DFT results

We ran r2SCAN+D3(BJ) on H$_5$NCl$_2$ (space group No. 44) ([010]–[001] shear strain: +3.6%) and found that its energy difference ΔE with respect to the unstrained lattice is 0.172 meV atom⁻¹ and its shearing stress is 0.106 GPa. When Cu$_3$Ag$_5$ (space group No. 10) (under biaxial strain of +1.6% in the (001) plane) is calculated with LDA, the computed VBM–CBM gap is 0.00 eV. When Ru3NiAl4 (space group Cmmm) is calculated with HSE (remark: doubtful: it includes the strain energy of another functional's geometry), the formation enthalpy is -0.89 eV/atom. When Cu$_4$PbSrO$_6$ (space group No. 12) is calculated with r²SCAN, the average volume per atom is 13.5 Å3/atom. When Al$_2$Ni$_3$ZnHf$_2$ (space group No. 156) is calculated with GGA-PBEsol, the density of states N(E) averaged over approximately E$_F$ ± 0.2 eV is 0.502 states/eV per atom. We ran PET-MAD-S 1.6 (machine-learned potential) on Hg$_4$CdZnS$_2$Se$_4$ (space group No. 8) (under biaxial strain of +1.5% in the (100) plane) and found that its energy difference ΔE with respect to the unstrained lattice is 2.867 meV atom⁻¹ and its mean in-plane stress (negative in compression) is 1.124 GPa. We ran rVV10 on Ga$_2$Co$_2$Se$_5$ (space group No. 164) and found that its DOS spin polarization near E$_F$ is 91.39 % and its maximum atom-resolved spin moment is 1.022 Bohr magnetons. When Sn$_4$CdTe$_5$ (space group No. 139) is calculated with PET-MAD-S 1.6 (machine-learned potential), the lowest Γ-point phonon frequency excluding acoustic modes (imaginary reported as negative) is -27.96 1/cm.